- CrTaN2 in P4/mmm: LAK magnetic moment 0.68 μB per atom
- TiSi2O6 in C2: WC theoretical smallest direct gap 4.229 eV